Nb2Ir2In (P4/mbm), (100) surface, 7.7 Å film / rev-vdW-DF2 / density of states within about 0.2 eV of the Fermi level 0.903 states/eV per atom
AuV8 (101) surface (No. 139), 11.6 Å film / vdW-DF-C09 / density of states within about 0.2 eV of the Fermi level 1.244 states/eV per atom
OsRb2F6 (110) surface (No. 225), 12.2 Å film / DFT (PBEsol) / density of states within about 0.2 eV of the Fermi level 0.890 states/eV per atom / spin polarisation near the Fermi level -100 % / largest spin moment on one atom 1.183 μB
Al9Nb2Ta (100) surface (No. 12), 12.8 Å film / TASK / density of states within about 0.2 eV of the Fermi level 0.550 states/eV per atom
Sc2Se (10-11) surface (No. 194), 8.9 Å film / hybrid DFT (HSE06) / density of states within about 0.2 eV of the Fermi level 0.588 states/eV per atom
SnPtLu (10-10) surface (No. 189), 19.1 Å film / DFT (PBEsol) / density of states within about 0.2 eV of the Fermi level 0.449 states/eV per atom
Ir5Ru4 (110) surface (No. 139), 11.4 Å film / rMS-RPBEl / density of states within about 0.2 eV of the Fermi level 1.138 states/eV per atom
Ga3PtNb2 (10-10) surface (No. 194), 13.4 Å film / DFT (r2SCAN) / density of states within about 0.2 eV of the Fermi level 0.509 states/eV per atom
Zn6MnMg (No. 38) / hybrid DFT (HSE06) / density of states within about 0.2 eV of the Fermi level 0.260 states/eV per atom / spin polarisation near the Fermi level -19.65 % / largest spin moment on one atom 3.971 μB
Co5Cr, (100)-oriented slab, about 7 Å thick ({110} on the underlying cubic axes), with Fe for the outermost Co / DFT (r2SCAN) (remark: doubtful) / density of states within about 0.2 eV of the Fermi level 0.994 states/eV per atom / spin polarisation near the Fermi level -59.61 % / largest spin moment on one atom 3.064 μB
Al2CuRu (No. 225) / r2SCAN+SOC / density of states within about 0.2 eV of the Fermi level 0.383 states/eV per atom / mean Fermi velocity 7.137 10⁵ m/s
AgAu3 (100) surface (No. 139), 6.1 Å film / mBEEF / density of states within about 0.2 eV of the Fermi level 0.251 states/eV per atom